DFT results

When a pair made of Ga substituting for Mg and Li substituting for Mg in MgO (charge +1, spin 1/2, about Cs symmetry, nucleus: Mg with 6 O at 2.00 to 2.22 Å, 2.22 Å from the atom with the most spin) is calculated with DD-PBE0 on HSE06 geometries (remark: HSE06, which gave the structure, may spread the hole too far; the isotropic part lacks core polarization), the isotropic HFCC of magnesium-25 is 6.24 MHz and the anisotropic ²⁵Mg hyperfine coupling constant b (A∥ = a + 2b) is -0.78 MHz.